NaCl3 in R-3m
functional: GW (G₀W₀@PBE)
calculated band gap: 5.1 eV

Pt4FeZn3 in I4/mmm
functional: PBEsol
net magnetization: 0.5 μB/atom